Calculated properties

* zinc-blende silicon carbide, Pd_Si center, net charge +2 e: hybrid DFT (HSE06) (remark: from a small supercell, whose images affect the defect strongly) on-site force constant of Pd (in any direction) 16.6 eV/Å²